Calculated properties

formula, symmetry, system, method, remark, result
Au5Cu7, C2/m, "neutral Cu vacancy (site 3 of 4), 36-atom cell", r2SCAN, -, mean radial shift ⟨Δr⟩ of the defect's first neighbours (negative if inward) -0.017 angstrom; maximum change in position of a host atom 0.124 angstrom
A15 Ta3Au, -, "Pb at the Ta position, substituted fraction x = 1/24", r2SCAN, -, "a 5.235 angstrom; doped-site bond distance d_avg, averaged over the 14 nearest neighbours 3.095 angstrom; volume change per atom 1.114 %"
orthorhombic MgZnV2O6, Amm2, -, PBEsol, -, effective mass of electrons 1.83 mₑ
Mo2SiGe3, Cm, "(010) surface, 4.9 Å film", r2SCAN, -, computed band gap E_g 0.00 eV
NiCuC4N4, -, "neutral C-on-N antisite in a sheet, 20-atom cell, from the pure elements", r2SCAN, doubtful: it includes the strain energy of another functional's geometry, E_f 4.02 eV
cubic Ba2ZrTaO6, Fm-3m, -, PBEsol, -, atomic volume 14.1 Å³/atom
Sc2CuGa3, P3m1, "(11-20) surface, 4.2 Å film", r2SCAN, -, surface energy per unit area 1.53 J m⁻²
(11-20) trigonal CrMo3C2N2 surface, P3m1, 7.0 Å thin film, PBEsol, -, surface energy per unit area 3.24 J m⁻²
tetragonal Ti3VRu8Ni4, I4/mmm, -, r2SCAN, -, E_form -0.28 eV atom⁻¹
monoclinic TaTi2Nb3Pt2, C2, -, r2SCAN, -, atomic volume 16.8 Å³/atom
(110) tetragonal Mg3Au4Zn surface, P4/mmm, 4.6 Å thin film, r2SCAN, -, nearest-neighbor distance averaged over all atoms 2.738 angstrom; slab thickness d between the centres of the outermost atoms 2.622 angstrom; shortest interatomic contact 2.715 angstrom
(100) tetragonal YbAg2Si2 surface, I4/mmm, 4.1 Å thin film, r2SCAN, -, nearest-neighbor distance averaged over all atoms 2.527 angstrom; slab thickness d between the centres of the outermost atoms 2.086 angstrom; shortest interatomic contact 2.314 angstrom